Calculated properties

lithium scandium lead oxide LiScPb2O6 [R3, rhombohedral], under uniaxial strain of +1.6% in the [11-20] direction, other dimensions fixed / hybrid DFT (HSE06) / computed smallest direct gap 2.208 eV
Al3 As1 Sb2 [P-4m2, tetragonal] / r2SCANh / computed smallest direct gap 1.589 eV